| crystal | space group | case | theory | result |
|---|---|---|---|---|
| Ga5AlSb6 | C222 | - | HSE06 | cell volume per atom 29.0 Å^3/atom |
| SrCaZnAs2 | Cmc21 | -0.8% (100) biaxial strain | HSE06 | calculated minimum direct band gap 1.432 eV; strain energy per atom 0.886 meV per atom; mean in-plane stress (negative in compression) -0.710 GPa |
| KHS | P21/m | - | PBEsol | cell volume per atom 22.4 Å^3/atom |
| ZrV3C4 | Pm-3m | on the lattice of TaV3C4 | r2SCAN-L | DOS within ~0.2 eV of E_F 0.547 states/eV per atom |